Calculated properties

HSE06 hybrid DFT gives an indium dopant on a silicon site (In$_\text{Si}$) in monoclinic Ba$_3$Ga$_2$Si$_2$ (space group No. 12) (1 in every 10 substituted) (remark: doubtful: it includes the strain energy of another functional's geometry) a substitution energy of 0.21 eV.

SOGGA11 predicts that a neutral Ga vacancy in MgV2Ga4 (space group I4/mmm) (28-atom cell) has a density of states within about 0.4 eV of the Fermi level of 0.624 states/eV per atom.

r2SCAN meta-GGA predicts that a neutral vacancy on the magnesium sublattice (V$_\text{Mg}$) in rhombohedral Mg$_2$Ni$_3$Si (space group No. 166) (24-atom cell, chemical potentials of the pure elements) has a formation energy of 2.08 eV.

r2SCAN meta-GGA predicts that a neutral vacancy on the scandium sublattice (V$_\text{Sc}$) (site 2 of 2) in rhombohedral Y$_2$Sc$_2$GaN$_5$ (space group No. 160) (30-atom cell, chemical potentials of the pure elements) has a formation energy of 10.28 eV.

BEEF-vdW predicts that orthorhombic ZrTi$_3$Co$_4$Ni$_4$Zn$_4$ (space group No. 23) (remark: doubtful: it includes the strain energy of another functional's geometry) has a formation energy of -0.32 eV per atom.

DFT-LDA predicts that a neutral vacancy on the calcium sublattice (V$_\text{Ca}$) (13-fold site) in tetragonal Ca$_2$LaCu (space group No. 99) (32-atom cell, chemical potentials of the pure elements) (remark: doubtful: it includes the strain energy of another functional's geometry) has a formation energy of 1.30 eV.

DD-PBE0 predicts that Se substituting for Br (4-fold site) in CsLi2Br3 (space group P-4m2) (1 in 24) (remark: doubtful) has a calculated widest gap near the Fermi level of 3.570 eV.

r2SCAN meta-GGA predicts that the (001) facet of monoclinic Fe$_4$Pt$_3$Pd$_2$ (space group No. 12) (film thickness 23.0 Å) has a work function of 4.83 eV.